Calculated properties

- [NiI₂(H₂O)₄] dissolved in water, triplet state, octahedral geometry: ωB97M-V/SMD//B3LYP-D4 with no outer waters bond order between nickel and iodine from Wiberg analysis 0.27, Wiberg bond order between Ni and coordinated water 0.16